Simulation summary

[HISS] RhCoZnSn [F-43m], (110) surface, 8.6 Å film (remark: doubtful: it includes the strain energy of another functional's geometry): specific surface energy = 1.23 J m⁻²
[GGA-PBEsol] intermetallic AgPt3Au4Al8 [P1] (remark: doubtful: it relaxed to a cell whose proportions differ from the given one's by over 8%): V/N = 16.4 Å³ per atom